Simulation summary

DFT (PBE) predicts that rhombohedral LuNaO<sub>2</sub> in R-3m has a magnetic moment per atom of 0.00 Bohr magnetons per atom.

r2SCAN+U gives KFeO2 in Fd-3m a magnetic moment per atom of 0.00 Bohr magnetons per atom.

r2SCAN+rVV10 gives FeC2N4H2 in Pnnm a magnetic moment per atom of 0.00 Bohr magnetons per atom.

HSE06 hybrid DFT predicts that orthorhombic O<sub>4</sub>Sm<sub>2</sub>Sr in Pnma (remark: 4f moments left out) has a magnetic moment per atom of 0.00 Bohr magnetons per atom.

r2SCAN meta-GGA predicts that Sr2NiNbO6 in I4/mmm has a magnetic moment per atom of 0.00 Bohr magnetons per atom.

HSE06 hybrid DFT predicts that trigonal CdLuSbTe in P3m1 has a magnetic moment per atom of 0.00 Bohr magnetons per atom.

r2SCAN+rVV10 gives hexagonal P in P6/mmm a magnetic moment per atom of 0.00 Bohr magnetons per atom.

r2SCAN+rVV10 gives monoclinic Rh<sub>2</sub>SiTe<sub>2</sub> in C2/m a magnetic moment per atom of 0.00 Bohr magnetons per atom.

DFT (PBEsol) gives tetragonal Ho<sub>5</sub>In<sub>3</sub> in I4/mcm (remark: 4f moments left out) a magnetic moment per atom of 0.00 Bohr magnetons per atom.

r2SCAN meta-GGA gives tetragonal WO3 in P4/ncc a magnetic moment per atom of 0.00 Bohr magnetons per atom.

r2SCAN meta-GGA predicts that orthorhombic Cr<sub>2</sub>GeMoV in Amm2 has a magnetic moment per atom of 0.00 Bohr magnetons per atom.

r2SCAN+D4 gives orthorhombic ordered Ge<sub>0.5</sub>Si<sub>0.5</sub>F<sub>4</sub> in Amm2 a magnetic moment per atom of 0.00 Bohr magnetons per atom.

HSE06 hybrid DFT predicts that tetragonal AlBCu<sub>2</sub>S<sub>4</sub> in I-4 has a magnetic moment per atom of 0.00 Bohr magnetons per atom.

r2SCANh predicts that LaCuOSe in P4/nmm has a magnetic moment per atom of 0.00 Bohr magnetons per atom.

r2SCAN meta-GGA gives Mg2FeNi5B2 in P4/mbm a magnetic moment per atom of 0.41 Bohr magnetons per atom.

r2SCAN meta-GGA predicts that rhombohedral B<sub>4</sub>O<sub>12</sub>Ti<sub>3</sub>Y in R32 has a magnetic moment per atom of 0.00 Bohr magnetons per atom.

r2SCAN meta-GGA gives AgInI4 in I-4 a magnetic moment per atom of 0.00 Bohr magnetons per atom.

r2SCAN+U gives triclinic Fe<sub>2</sub>HgO<sub>6</sub>V in P-1 a magnetic moment per atom of 0.00 Bohr magnetons per atom.

r2SCAN+D4 predicts that monoclinic I<sub>3</sub>NbSe in P2/c has a magnetic moment per atom of 0.00 Bohr magnetons per atom.

DFT (PBE) predicts that monoclinic Ag<sub>2</sub>AlO<sub>4</sub>Sc in C2/c has a magnetic moment per atom of 0.00 Bohr magnetons per atom.

r2SCAN meta-GGA predicts that cubic B<sub>6</sub>Fe<sub>3</sub>Ni<sub>20</sub> in Fm-3m (remark: the magnetic order is undecided) has a magnetic moment per atom of 0.51 Bohr magnetons per atom.

r2SCAN meta-GGA gives orthorhombic Li<sub>14</sub>MgO<sub>8</sub> in Imm2 a magnetic moment per atom of 0.00 Bohr magnetons per atom.

r2SCAN+rVV10 gives cubic LiNa<sub>2</sub>Sb in F-43m a magnetic moment per atom of 0.00 Bohr magnetons per atom.

r2SCAN meta-GGA gives hexagonal NbS<sub>2</sub>Sn in P6<sub>3</sub>/mmc a magnetic moment per atom of 0.00 Bohr magnetons per atom.

r2SCAN meta-GGA predicts that CsNaO2 in Pmmn has a magnetic moment per atom of 0.00 Bohr magnetons per atom.

r2SCAN meta-GGA predicts that tetragonal Cl<sub>2</sub>O<sub>2</sub>Sr<sub>2</sub>Zn in I4/mmm has a magnetic moment per atom of 0.00 Bohr magnetons per atom.

DFT (PBE) predicts that tetragonal GeMnPd<sub>3</sub> in P4/nmm has a magnetic moment per atom of 0.00 Bohr magnetons per atom.

r2SCAN+rVV10 predicts that tetragonal O<sub>6</sub>ThV<sub>2</sub> in I4/mmm has a magnetic moment per atom of 0.00 Bohr magnetons per atom.

r2SCAN meta-GGA predicts that triclinic F<sub>8</sub>PtSb in P-1 (remark: the magnetic order is undecided) has a magnetic moment per atom of 0.10 Bohr magnetons per atom.

r2SCAN meta-GGA gives Ba4Hg5O8I2 in P-1 a magnetic moment per atom of 0.00 Bohr magnetons per atom.

DFT (PBE) predicts that Y4B3C13 in Pm has a magnetic moment per atom of 0.00 Bohr magnetons per atom.

r2SCAN meta-GGA predicts that trigonal BeBr<sub>4</sub>Li<sub>4</sub>Te in P3m1 has a magnetic moment per atom of 0.00 Bohr magnetons per atom.